Calculated properties

Crystal & System & Theory & Remark & Result \\
\hline
C atom in an interstitial position near the boundary between nitrided SiO2 and 4H-SiC polar faces & 0.4 Å into the 4H-SiC from interface 1, the Si face, (0001), of 4H-SiC against nitrided SiO2, bonded to 4 Si at charge +2, bonded to 4 Si at charge -2 & r2SCAN meta-GGA & one site in one model; the defect moves or rebonds away from this site; the same calculation in HSE06 missed its lab check & spacing of the (q/q−1) and (q+1/q) charge transition levels, U_eff = ε(q/q−1) − ε(q+1/q), at q = 0 0.79 eV; spacing of the (q/q−1) and (q+1/q) charge transition levels, U_eff = ε(q/q−1) − ε(q+1/q), at q = -1 0.62 eV \\
near-interface Si vacancy at pseudomorphic Ge on Si(001) & 4.8 Å into the Si from interface 1, at a site bonded to 4 Si & r2SCAN meta-GGA & one site in one model; the same calculation in HSE06 missed its lab check & spacing of the (q/q−1) and (q+1/q) charge transition levels, U_eff = ε(q/q−1) − ε(q+1/q), at q = -1 0.09 eV; spacing of the (q/q−1) and (q+1/q) charge transition levels, U_eff = ε(q/q−1) − ε(q+1/q), at q = -2 0.71 eV \\
vacancy on a Se site near the interface of amorphous Al2O3 on monolayer WSe2 & 1.5 Å into the monolayer WSe2 from interface 2, at a site bonded to 3 W & TASK & one site in one model; not converged with the cell's size; the same calculation in HSE06 missed its lab check & spacing of the (q/q−1) and (q+1/q) charge transition levels, U_eff = ε(q/q−1) − ε(q+1/q), at q = -1 0.53 eV \\
N-on-O substitutional defect near the amorphous Al2O3/amorphous InGaZn4O7 heterointerface & 1.0 Å into the amorphous InGaZn4O7 from interface 1, at a site bonded to 1 Al + 2 Ga + 1 Zn & r2SCAN meta-GGA & one site in one model; includes a wider rearrangement of the stack; the same calculation in HSE06 missed its lab check & spacing of the (q/q−1) and (q+1/q) charge transition levels, U_eff = ε(q/q−1) − ε(q+1/q), at q = +2 0.56 eV; spacing of the (q/q−1) and (q+1/q) charge transition levels, U_eff = ε(q/q−1) − ε(q+1/q), at q = +1 -0.70 eV; spacing of the (q/q−1) and (q+1/q) charge transition levels, U_eff = ε(q/q−1) − ε(q+1/q), at q = 0 0.53 eV \\